DFT (r2SCAN) predicts that the Be_Ga–Cl_O pair in β-Ga2O3 (q = +2, 4-coordinate Ga and 3-coordinate O sites, point group C1) (remark: the ground state's spin is unsure) has a mean distance from Be to 3 O neighbours (for the defect's Be) of 1.592 Å, a bond length Cl-O (at the defect) of 1.686 Å and a net spin moment of 0 μB.